| Formula | Symmetry | System | Theory | Vacuum work function [eV] |
|---|---|---|---|---|
| Y<sub>3</sub>ScIn<sub>4</sub> | P4/mmm | (110) surface plane, 7.7 Å thick layer | HSE12s | 3.80 |